AlN(0001) fully covered by NH2 and NH3 in a 3:1 ratio, one per top Al site, reaction N-H* + Hf(OiPr)4 → N-Hf(OiPr)3* + iPrOH (Hf(OiPr)4 = tetraisopropoxohafnium), 1.00 nm² supercell
functional: HSE06-D3(BJ)//r²SCAN+rVV10
remark: r2SCAN+rVV10 missed its lab check on barriers; a lower path may exist; crowded by its periodic images; the polar slab has an unscreened field
E_a from the adsorbed state: 0.95 eV
saddle-point energy relative to the isolated reactants: -0.48 eV

gas-phase reaction Al(iPr)3 + HF → Al(iPr)2F + C3H8
functional: PBE0-D3(BJ)
enthalpy change of the reaction at 298 K: -202.7 kJ mol⁻¹
reaction entropy change at 298 K, 1 bar: 25 J/(mol K)